DFT results

compound & space group & system & method & remark & γ_surf [J/m²] \\
\hline
CaGeO3 perovskite(100) & No. 62 & thickness t = 10.6 Å & LDA & doubtful: it includes the strain energy of another functional's geometry & 1.5 \\
La5In3(100) & No. 140 & thickness t = 12.7 Å & HISS & doubtful: it includes the strain energy of another functional's geometry & 1.0 \\
MnCo2Al & Fm-3m & (110) surface, 4.0 Å film & BEEF-vdW & doubtful: it includes the strain energy of another functional's geometry & 2.5 \\
Ti3NSe & Cmcm & (110) surface, 9.2 Å film & HSE06 & doubtful: it includes the strain energy of another functional's geometry & 1.6 \\
Au3Ag2In3(10-11) & No. 193 & thickness t = 11.0 Å & HSE06 & doubtful: it includes the strain energy of another functional's geometry & 0.8 \\
Heusler GdCu2In(110) & - & thickness t = 9.3 Å & r2SCAN & doubtful: it includes the strain energy of another functional's geometry & 1.2 \\
V2MoRu3(101) & No. 123 & thickness t = 11.1 Å & LDA & doubtful: it includes the strain energy of another functional's geometry & 3.2 \\
Zr3Se2 & I4/mmm & (100) surface, 3.7 Å film & HSE06 & doubtful: it includes the strain energy of another functional's geometry & 1.7 \\
AgInTe2(010) & No. 33 & thickness t = 4.5 Å & N12-SX & doubtful: it includes the strain energy of another functional's geometry & 0.2 \\
YZr2N3 & I4/mmm & (001) surface, 13.9 Å film & r2SCAN & - & 1.7 \\
Ba3RhC3N3(0001) & No. 176 & thickness t = 11.5 Å & PET-OMat-S (machine-learned potential) & - & 0.3 \\
Ag2PdF4(010) & No. 14 & thickness t = 8.7 Å & PBEsol & - & 0.4 \\